First-principles data

With r²SCAN, we obtain for Al6Cu6Ti [Immm] a mean Ti Bader volume of 12.5 Å^3, a mean Cu Bader volume of 16.7 Å^3 and a mean Al Bader volume of 10.5 Å^3. Calculations on AlCePt [Pnma] with r²SCAN yield a mean Ce Bader volume of 20.5 Å^3, a mean Pt Bader volume of 32.0 Å^3 and a mean Al Bader volume of 10.4 Å^3. Calculations on Ca3Rh2Zn9 [Immm] with r²SCAN yield a mean Ca Bader volume of 13.6 Å^3, a mean Rh Bader volume of 21.3 Å^3 and a mean Zn Bader volume of 18.4 Å^3. Calculations on C4H7N3O3 [P21/c] with r²SCAN+rVV10 yield a mean C Bader volume of 9.3 Å^3, a mean H Bader volume of 4.8 Å^3, a mean O Bader volume of 15.7 Å^3 and a mean N Bader volume of 9.9 Å^3. With r²SCAN, we obtain for Ag3Cu2Pd4 [C2/m] a mean Pd Bader volume of 16.1 Å^3, a mean Cu Bader volume of 12.0 Å^3 and a mean Ag Bader volume of 15.4 Å^3. Calculations on Ga2Sn2Y5 [Cmce] with r²SCAN yield a mean Y Bader volume of 18.1 Å^3, a mean Ga Bader volume of 33.4 Å^3 and a mean Sn Bader volume of 42.5 Å^3. Calculations on Rb2GaPu3O12 [C2/m] with r²SCAN+U yield a mean Rb Bader volume of 30.8 Å^3, a mean Ga Bader volume of 6.9 Å^3, a mean Pu Bader volume of 13.7 Å^3 and a mean O Bader volume of 16.0 Å^3. With r²SCAN+rVV10, we obtain for AsGeLa2 [Cmcm] a mean La Bader volume of 24.3 Å^3, a mean Ge Bader volume of 29.8 Å^3 and a mean As Bader volume of 35.3 Å^3. Calculations on FrZn2HP2O8 [Cmce] with r²SCAN yield a mean Fr Bader volume of 42.4 Å^3, a mean Zn Bader volume of 10.6 Å^3, a mean H Bader volume of 1.1 Å^3, a mean P Bader volume of 2.9 Å^3 and a mean O Bader volume of 17.1 Å^3. Calculations on CuN4Zr6 [Cmcm] with r²SCAN yield a mean Cu Bader volume of 22.4 Å^3, a mean Zr Bader volume of 13.6 Å^3 and a mean N Bader volume of 12.8 Å^3. Calculations on Sr2MgAs2 [Ibam] with r²SCAN+rVV10 yield a mean Sr Bader volume of 21.2 Å^3, a mean Mg Bader volume of 6.5 Å^3 and a mean As Bader volume of 45.9 Å^3. With r²SCAN+rVV10, we obtain for Se4Sn5Te [I4] a mean Sn Bader volume of 24.6 Å^3, a mean Te Bader volume of 36.1 Å^3 and a mean Se Bader volume of 30.9 Å^3. With r²SCAN+U, we obtain for NiCoRhO4 [P4122] a mean Ni Bader volume of 8.3 Å^3, a mean Co Bader volume of 11.0 Å^3, a mean Rh Bader volume of 10.9 Å^3 and a mean O Bader volume of 11.0 Å^3. With r²SCAN, we obtain for MnSe [Amm2] a mean Mn Bader volume of 13.7 Å^3 and a mean Se Bader volume of 33.9 Å^3. With r²SCAN+rVV10, we obtain for CsPbIBr2 [P4/mbm] a mean Cs Bader volume of 42.5 Å^3, a mean Pb Bader volume of 25.0 Å^3, a mean I Bader volume of 54.4 Å^3 and a mean Br Bader volume of 42.6 Å^3. With r²SCAN, we obtain for CuOPmS [P4/nmm] a mean Pm Bader volume of 16.5 Å^3, a mean Cu Bader volume of 12.6 Å^3, a mean O Bader volume of 12.4 Å^3 and a mean S Bader volume of 22.6 Å^3. With r²SCAN+rVV10, we obtain for As2CrKOSe6 [C2] a mean K Bader volume of 24.0 Å^3, a mean Cr Bader volume of 10.8 Å^3, a mean As Bader volume of 15.8 Å^3, a mean O Bader volume of 16.9 Å^3 and a mean Se Bader volume of 34.2 Å^3. With r²SCAN, we obtain for BaFGe [R-3m] a mean Ba Bader volume of 26.3 Å^3, a mean Ge Bader volume of 28.8 Å^3 and a mean F Bader volume of 16.4 Å^3. Calculations on MgO12S3Sn [R3c] with r²SCAN yield a mean Mg Bader volume of 4.6 Å^3, a mean Sn Bader volume of 9.5 Å^3, a mean S Bader volume of 3.4 Å^3 and a mean O Bader volume of 16.3 Å^3. With r²SCAN, we obtain for Ga5MgO8 [F-43m] a mean Mg Bader volume of 5.3 Å^3, a mean Ga Bader volume of 8.2 Å^3 and a mean O Bader volume of 12.9 Å^3. Calculations on MoNaO5Sb [P21/c] with r²SCAN yield a mean Na Bader volume of 8.8 Å^3, a mean Mo Bader volume of 11.1 Å^3, a mean Sb Bader volume of 21.5 Å^3 and a mean O Bader volume of 17.4 Å^3. With r²SCAN, we obtain for PtRuSc2 [Fm-3m] a mean Sc Bader volume of 9.8 Å^3, a mean Ru Bader volume of 22.1 Å^3 and a mean Pt Bader volume of 25.3 Å^3. With r²SCAN, we obtain for BHf [Cmcm] a mean Hf Bader volume of 13.8 Å^3 and a mean B Bader volume of 12.0 Å^3. Calculations on Tl4TiSe4 [P21/c] with r²SCAN+rVV10 yield a mean Tl Bader volume of 30.6 Å^3, a mean Ti Bader volume of 11.2 Å^3 and a mean Se Bader volume of 34.7 Å^3. With r²SCAN, we obtain for F6KNb [P42/mcm] a mean K Bader volume of 20.5 Å^3, a mean Nb Bader volume of 8.5 Å^3 and a mean F Bader volume of 16.9 Å^3. With r²SCAN, we obtain for Ga4SnZn2 [C2/m] a mean Zn Bader volume of 15.6 Å^3, a mean Ga Bader volume of 18.4 Å^3 and a mean Sn Bader volume of 24.2 Å^3. With r²SCAN, we obtain for La5N4F [Immm] a mean La Bader volume of 20.9 Å^3, a mean N Bader volume of 16.6 Å^3 and a mean F Bader volume of 13.1 Å^3. Calculations on Bi2Cr3O8 [P63mc] with r²SCAN+U yield a mean Bi Bader volume of 22.9 Å^3, a mean Cr Bader volume of 7.5 Å^3 and a mean O Bader volume of 13.8 Å^3. Calculations on BiIn2Pd8 [C2/m] with r²SCAN yield a mean Pd Bader volume of 16.8 Å^3, a mean In Bader volume of 15.0 Å^3 and a mean Bi Bader volume of 19.1 Å^3. With r²SCAN, we obtain for Sc2HfRu3Si3 [Amm2] a mean Sc Bader volume of 9.9 Å^3, a mean Hf Bader volume of 12.8 Å^3, a mean Ru Bader volume of 19.2 Å^3 and a mean Si Bader volume of 16.1 Å^3. Calculations on S4Ta [C2/c] with r²SCAN+rVV10 yield a mean Ta Bader volume of 12.2 Å^3 and a mean S Bader volume of 24.9 Å^3. With r²SCAN, we obtain for HfOZr4 [C2/c] a mean Hf Bader volume of 26.4 Å^3, a mean Zr Bader volume of 20.4 Å^3 and a mean O Bader volume of 10.2 Å^3.